amorphous InGaZnO4 of low density (4.75 g/cm³), Ga atom (bonded to 4 O; 3.81 Å from the defect) at interstitial H (charge -1; as H on metal; nearest metals Ga at 1.6 Å, Ga at 3.3 Å, Zn at 3.5 Å, Zn at 3.5 Å and Ga at 3.6 Å) | LAK on r2SCAN geometries (remark: such values missed their lab check; a learned potential made the glass; usually not the lowest form at this charge; includes a lasting rearrangement of the glass) | ⁷¹Ga C_Q -17.1 MHz
amorphous phase of In-Ga-Zn-O with 2:2:1 cation stoichiometry, Ga atom (bonded to 5 O; 2.97 Å from the defect) at interstitial H (charge -1; as H on metal; nearest metals In at 2.0 Å, Ga at 2.1 Å, In at 2.2 Å, Ga at 2.6 Å and Ga at 3.0 Å) | LAK on r2SCAN geometries (remark: such values missed their lab check; a learned potential made the glass; usually not the lowest form at this charge; the sign means little, as η is near 1) | ⁷¹Ga C_Q -7.1 MHz
amorphous phase of In-Ga-Zn-O with 2:1:3 cation stoichiometry, Ga atom (bonded to 4 O; 3.99 Å from the defect) at interstitial H (charge -1; as a hydroxyl; nearest metals Zn at 2.4 Å, Zn at 2.5 Å, In at 2.6 Å, In at 2.6 Å and In at 2.7 Å) | r²SCAN (remark: such values missed their lab check; a learned potential made the glass; metals trap two of the electrons, and in HSE06 such forms are almost never as stable as charge +1; includes a lasting rearrangement of the glass) | ⁷¹Ga C_Q -13.9 MHz | electric field gradient asymmetry parameter 0.56
a-GaZnO (Ga:Zn = 1:2), Ga atom (bonded to 4 O at 1.78 to 1.97 Å), non-defective cell, melt-quench realization 2 | r²SCAN (remark: such values missed their lab check; a learned potential made the glass; the sign means little, as η is near 1) | ⁷¹Ga C_Q 27.0 MHz | electric field gradient asymmetry parameter 0.95
amorphous In-Ga-Zn oxide (In:Ga:Zn = 2:1:1), Ga atom (bonded to 4 O; to 6 O without the defect; 3.73 Å from the defect) at an O vacancy (charge +2; the missing O was bonded to 4 In; nearest metals In at 2.1 Å, In at 2.2 Å, In at 2.6 Å, In at 2.9 Å and In at 3.5 Å) | HSE06 on r2SCAN geometries (remark: such values missed their lab check; a learned potential made the glass) | ⁷¹Ga C_Q 15.1 MHz
glassy Ga2O3, Ga atom (bonded to 5 O at 1.89 to 2.02 Å), non-defective cell, melt-quench realization 1 | r2SCAN with semicore states (remark: such values missed their lab check; a learned potential made the glass) | ⁷¹Ga C_Q 19.8 MHz
amorphous In-Ga-Zn oxide (In:Ga:Zn = 1:1:2), Ga atom (bonded to 4 O; 3.95 Å from the defect) at an O vacancy (charge +2; the missing O was bonded to 2 Ga and 1 Zn; nearest metals Zn at 1.9 Å, Ga at 2.2 Å, Zn at 2.5 Å, Zn at 2.6 Å and Ga at 2.9 Å) | HSE06 on r2SCAN geometries (remark: such values missed their lab check; a learned potential made the glass; includes a lasting rearrangement of the glass) | ⁷¹Ga C_Q -10.3 MHz
a-GaZnO (Ga:Zn = 1:1), Ga atom (bonded to 4 O; 3.18 Å from the defect) at interstitial H (charge +1; as a hydroxyl; nearest metals Ga at 2.2 Å, Zn at 2.4 Å, Zn at 2.5 Å, Zn at 2.6 Å and Ga at 2.7 Å) | r²SCAN (remark: such values missed their lab check; a learned potential made the glass) | ⁷¹Ga C_Q -15.8 MHz | electric field gradient asymmetry parameter 0.89
a-InGaO (In:Ga = 1:1), Ga atom (neighbours O at 1.84, 1.89, 1.95 and 1.97 Å; H at 1.64 Å; nearest metal Ga at 2.94 Å; 1.64 Å from the defect) at interstitial H (charge -1; as H on metal; nearest metals Ga at 1.6 Å, In at 1.8 Å, Ga at 3.3 Å, In at 3.3 Å and In at 3.5 Å) | LAK on r2SCAN geometries (remark: such values missed their lab check; a learned potential made the glass; usually not the lowest form at this charge; includes a lasting rearrangement of the glass) | ⁷¹Ga C_Q 24.0 MHz | electric field gradient asymmetry parameter 0.36
a-GaZnO (Ga:Zn = 5:1), Ga atom (bonded to 4 O at 1.84 to 1.87 Å) (the lower in coupling of 2 such), non-defective cell, melt-quench realization 2 | r²SCAN (remark: such values missed their lab check; a learned potential made the glass; the sign means little, as η is near 1) | ⁷¹Ga C_Q 11.1 MHz | electric field gradient asymmetry parameter 0.99
amorphous In-Ga oxide (In:Ga = 1:5), Ga atom (neighbours O at 1.87, 1.91, 2.00 and 2.09 Å; H at 1.59 Å; nearest metal Ga at 3.01 Å; 1.59 Å from the defect) at an O vacancy holding two H (charge 0; as two H on metals; the missing O was bonded to 1 In and 3 Ga; nearest metals Ga at 2.1 Å, Ga at 2.1 Å, In at 2.3 Å, Ga at 2.8 Å and In at 3.5 Å) | HSE06 on r2SCAN geometries (remark: such values missed their lab check; a learned potential made the glass) | ⁷¹Ga C_Q -26.8 MHz | electric field gradient asymmetry parameter 0.11
amorphous In-Ga oxide (In:Ga = 3:1), Ga atom (with a share of the trapped electrons; neighbours O at 1.86, 1.89 and 1.90 Å; nearest metal In at 2.59 Å; 2.46 Å from the defect) at interstitial H (charge -1; as a hydroxyl; nearest metals Ga at 2.5 Å, In at 2.6 Å, In at 2.9 Å, Ga at 3.0 Å and In at 3.1 Å) | LAK on r2SCAN geometries (remark: such values missed their lab check; a learned potential made the glass; metals trap two of the electrons, and in HSE06 such forms are almost never as stable as charge +1) | ⁷¹Ga C_Q -15.4 MHz | electric field gradient asymmetry parameter 0.61
amorphous In-Ga-Zn oxide (In:Ga:Zn = 1:3:2), Ga atom (bonded to 4 O at 1.80 to 1.89 Å) (the 4th highest in coupling of 4 such), defect-free, quenched sample 4 | LAK on r2SCAN geometries (remark: such values missed their lab check; a learned potential made the glass) | ⁷¹Ga C_Q -20.0 MHz
amorphous phase of In-Ga-Zn-O with 2:1:2 cation stoichiometry, Ga atom (neighbours O at 1.82, 1.87, 1.91 and 1.96 Å; nearest metal Zn at 2.85 Å; 2.78 Å from the defect) at an O vacancy (charge +2; the missing O was bonded to 1 In and 2 Ga; nearest metals Ga at 2.6 Å, In at 2.7 Å, Ga at 2.8 Å, Zn at 3.3 Å and Ga at 3.3 Å) | HSE06 on r2SCAN geometries (remark: such values missed their lab check; a learned potential made the glass) | ⁷¹Ga C_Q 36.4 MHz | electric field gradient asymmetry parameter 0.61
a-GaZnO (Ga:Zn = 2:1), Ga atom (bonded to 5 O; 2.89 Å from the defect) at interstitial H (charge -1; as H on metal; nearest metals Ga at 1.6 Å, Ga at 2.1 Å, Ga at 2.9 Å, Zn at 3.1 Å and Zn at 3.2 Å) | LAK on r2SCAN geometries (remark: such values missed their lab check; a learned potential made the glass; usually not the lowest form at this charge; includes a lasting rearrangement of the glass) | ⁷¹Ga C_Q -23.9 MHz
amorphous phase of In-Ga-Zn-O with 3:1:2 cation stoichiometry, Ga atom (bonded to 6 O; 3.53 Å from the defect) at interstitial H (charge -1; as H on metal; nearest metals Zn at 1.7 Å, Ga at 1.8 Å, In at 2.6 Å, Ga at 3.2 Å and Zn at 3.2 Å) | LAK on r2SCAN geometries (remark: such values missed their lab check; a learned potential made the glass; usually not the lowest form at this charge; the sign means little, as η is near 1) | ⁷¹Ga C_Q 7.1 MHz
amorphous In-Ga-Zn oxide (In:Ga:Zn = 1:2:1), Ga atom (bonded to 4 O; 2.77 Å from the defect) at interstitial H (charge +1; as a hydroxyl; nearest metals Zn at 2.4 Å, Ga at 2.4 Å, In at 2.4 Å, Ga at 2.8 Å and In at 2.8 Å) | HSE06 on r2SCAN geometries (remark: such values missed their lab check; a learned potential made the glass) | ⁷¹Ga C_Q -12.4 MHz
amorphous phase of In-Ga-Zn-O with 2:3:1 cation stoichiometry, Ga atom (bonded to 4 O at 1.82 to 1.90 Å) (the lower in coupling of 2 such), non-defective cell, melt-quench realization 1 | r²SCAN (remark: such values missed their lab check; a learned potential made the glass) | ⁷¹Ga C_Q 11.5 MHz | electric field gradient asymmetry parameter 0.54
amorphous phase of In-Ga-Zn-O with 3:2:1 cation stoichiometry, Ga atom (bonded to 5 O at 1.85 to 2.07 Å), non-defective cell, melt-quench realization 2 | r2SCAN with semicore states (remark: such values missed their lab check; a learned potential made the glass) | ⁷¹Ga C_Q 13.0 MHz
a-InGaO (In:Ga = 2:1), Ga atom (bonded to 6 O; 3.47 Å from the defect) at interstitial H (charge -1; as H on metal; nearest metals In at 1.9 Å, Ga at 2.4 Å, In at 2.6 Å, Ga at 2.9 Å and In at 3.0 Å) | r²SCAN (remark: such values missed their lab check; a learned potential made the glass; usually not the lowest form at this charge) | ⁷¹Ga C_Q 16.6 MHz | electric field gradient asymmetry parameter 0.71
a-InGaO (In:Ga = 1:2), Ga atom (bonded to 4 O; 3.31 Å from the defect) at an O vacancy holding two H (charge +2; as one H on metal and a hydroxyl; the missing O was bonded to 4 Ga; nearest metals Ga at 1.8 Å, Ga at 2.0 Å, Ga at 2.2 Å, Ga at 2.2 Å and Ga at 3.3 Å) | r²SCAN (remark: such values missed their lab check; a learned potential made the glass) | ⁷¹Ga C_Q -20.7 MHz | electric field gradient asymmetry parameter 0.47